A carbon dopant on an oxygen site next to a beryllium dopant on a gallium site (CO–BeGa) in beta-Ga2O3 (charge +3, on the Ga site with 6 O at 1.94 to 2.07 Å and the O site with 4 Ga at 1.87 to 2.07 Å, atom: C with 2 O at 1.30 Å and 1 Ga at 2.07 Å, part of the defect) was studied in HSE06 ΔSCF on r2SCAN geometries (remark: such values missed their lab check), where its C 1s XPS chemical shift vs. interstitial C (q = +4) equals -3.19 eV. B on Ga's site next to O on As's site in zinc-blende GaAs in F-43m (charge +1, Cs symmetry, local vibrational mode: the 3rd highest of 4) was studied in DFT-r2SCAN (remark: the structure may be metastable in r2SCAN), where its harmonic ¹⁶O → ¹⁸O isotope shift for the defect O atom equals -13.0 cm⁻¹ and its harmonic vibrational frequency shift on substituting ¹⁰B for the defect's ¹¹B equals 9.6 cm⁻¹. The oxygen self-interstitial next to a zirconium dopant on a silicon site (O_i–Zr_Si) in low quartz (O2Si) (overall spin moment 0 μB when the defect charge is 0, 1 μB when it is -1) was studied in r2SCAN + one-dimensional multiphonon theory with HSE06 coupling (remark: a lower electronic state was found; from an extrapolated curve; such values missed their lab check badly, and real capture can be far faster), where its direct NMP electron capture cross section, 300 K, charge state 0 equals 4.9e-16 cm². Within rev-vdW-DF2, the band of the Si-H stretch of SiH bonded to three Mo (one mode per cell) at the reacting site after the step SiH3(NiPr2) → SiH3* + NiPr2* on bare Mo(110) (1.1 nm² cell) (remark: the product may have lower forms) is found to have an average bond length for the stretching mode of 1.501 Å. the reaction CH2CH(CH2)O* → CH2CH(CH)O* + H* on Pt(111) was studied in harmonic transition-state theory on RPBE//rev-vdW-DF2, where its log10(kf/s⁻¹) at 200 °C equals 1.7, its log10(kf/s⁻¹) at 300 °C equals 3.7, its log10(kf/s⁻¹) at 400 °C equals 5.1 and its log10(k_rev/s⁻¹) at 300 °C, per site at unit coverages equals 8.4. Within ωB97X-D3(BJ), the transition state of the gas-phase abstraction Al(CH3CH(CH3)O)(CH3)2 + F → Al(CH3CH(CH3)O)(CH2)(CH3) + HF (doublet-state reaction) is found to have an imag. freq. (abs. value) of 144 cm⁻¹, a length of the extra aluminum-fluorine bond connecting the two reaction partners of 2.05 Å, a Mayer bond order of the additional Al–F bond between the two reactants of 0.38, a Σq_Hirshfeld (atoms of reactant 1) of 0.11 e and a summed atomic spin populations Σρ_spin of the reactant 1 fragment of 0.95. the gas-phase reaction TaClI4 + HCl → TaCl2I3 + HI was studied in r2SCAN-D4//ωB97X-D3(BJ) (remark: the same calculation in ωB97M-V missed its lab check on activation energies), where its singlet TS enthalpy relative to isolated reactants (T = 298 K) equals 4.0 kJ/mol. Within HSE06 on r2SCAN geometries, an H atom (of a hydroxyl; nearest O at 0.983 and 1.73 Å; its O has In at 2.15 Å (which has 5 O), In at 2.20 Å (6 O)) at an O vacancy holding two H (charge 0; as one H on metal and a hydroxyl; the missing O was bonded to 3 In; nearest metals In at 2.0 Å, In at 2.2 Å, In at 2.3 Å, Zn at 3.0 Å and In at 3.2 Å) in amorphous InGaZnO4 (remark: such values missed their lab check, which had only other elements; a learned potential made the glass; includes a lasting rearrangement of the glass) is found to have a quadrupolar coupling C_Q(²H) of 0.231 MHz and a quadrupolar asymmetry parameter ηQ of 0.06. Within r2SCAN on r2SCAN+rVV10 geometries, a surface Zr atom (bonded to 6 O, and to O of the adsorbate; 1.1 Å below the adsorbate-free surface's top heavy atom) beside the adsorbed product of the step O-Hf(NEtMe)3* + H2O → O-Hf(NEtMe)2(OH)* + HNEtMe (earlier: Hf(NEtMe)4 binds at O-H and loses NEtMe as HNEtMe) on hydroxylated (001) face of monoclinic-phase ZrO2 bearing 7.5 bridging OH groups per square nanometer (coverage 0.93 × 10¹⁴ cm⁻²) (remark: the product may have lower forms) is found to have a net Bader charge of the zirconium atom in the ground state of 2.66 e and a Zr Bader charge (core-hole state, incl. hole charge) of 2.72 e. A gold dopant on a germanium site (AuGe) in rutile GeO2 (overall spin moment 1 μB when the defect charge is 0, 2 μB when it is -1) was studied in DFT-HSE06 (remark: such values missed their lab check), where its relaxation energy in charge state 0, from the equilibrium geometry of charge state -1 equals 1.13 eV, its Huang–Rhys factor in charge state 0, starting from the geometry of charge state -1 equals 15, its energy of the effective phonon mode at charge 0, 1D configuration coordinate for the 0/-1 transition equals 69 meV, its relaxation energy in charge state -1, from the equilibrium geometry of charge state 0 equals 1.22 eV, its Huang–Rhys factor in charge state -1, starting from the geometry of charge state 0 equals 17 and its energy of the effective phonon mode at charge -1, 1D configuration coordinate for the 0/-1 transition equals 66 meV. Ir(100) with adsorbed CH3CH was studied in rev-vdW-DF2, where its minimum adsorbate–surface C–Ir distance equals 2.10 Å, its d(C–H) in the adsorbate equals 1.10 Å and its C–C bond distance in the adsorbate equals 1.50 Å. Sc on Hf's site next to W on Hf's site in monoclinic HfO2 in P21/c (charge -1, spin 1, about C1 symmetry, nucleus: Hf with 7 O at 2.04 to 2.24 Å, 3.41 Å from the atom with the most spin) was studied in DD-PBE0 on HSE06 geometries (remark: hardly checked against measurements for such a metal; the isotropic part lacks core polarization), where its Hf-177 isotropic HFCC equals 5.69 MHz and its ¹⁷⁷Hf dipolar HFC A_dip (A∥ = A_iso + 2A_dip) equals 0.20 MHz. the gas-phase reaction HfCpCl3 → HfCl3 + Cp was studied in a collision-limit estimate on CCSD(T)//PBE0-D3(BJ) with Lindemann falloff (remark: not checked against measurements), where its log10 of the upper limit to the rate constant in s⁻¹ at 300 °C in 100 Pa of N2 equals -20.6. An O atom (neighbours Ga at 1.83 Å (which has 4 O), Ga at 1.87 Å (4 O), Zn at 2.03 Å (4 O)) in amorphous GaZnO_x (Ga/Zn = 1/2) (pristine, quenched model 6, 1 eV broadening, energies calibrated against the measured ZnO peak) was studied in r2SCAN with half a core hole (remark: not checked against measurements; a learned potential made the glass), where its O K-edge XAS peak cross-section (1st of 2 peaks) equals 1.39 Mb and its O K-edge absorption cross section at the 2nd of 2 peaks equals 0.51 Mb. cleavage of SiH3N(CH3)2* into SiH2N(CH3)2* and H* on NiSi(111) with Ni/Si termination and 1.9 preadsorbed Cp per nm² (A = 1.54 nm²) was studied in harmonic transition-state theory on rev-vdW-DF2 (remark: this method missed its lab check on clean surfaces' barriers; the saddle has no imaginary mode on a rigid slab; any barrier to entering the layer is left out; the saddle is mainly another motion than the bond's breaking; may be too fast, as any rise to the separated fragments isn't counted), where its decadic logarithm of the reactive sticking coefficient at 300 °C in the absence of blocking by the layer equals -1.0. The reaction Si-O + NH3 → Si-NH2 + H-O of one molecule with one Si-O bond in borosilicate glass (Si30B8O72 model, Si:B = 15:4) (reacted configuration for one typical 1.61 Å bond, starting first shell of attacked Si: 4 O, of departing O: 2 Si, starting angle at O 148°) was studied in r2SCAN+rVV10 (remark: the glass is a bond-switching model), where its net Bader charge of the silicon atom under attack equals 3.23 e, its q_Bader(leaving O) equals -1.50 e, its Bader charge on the N atom of the molecule equals -1.62 e and its partial charge (Bader) on the transferred H equals 0.65 e.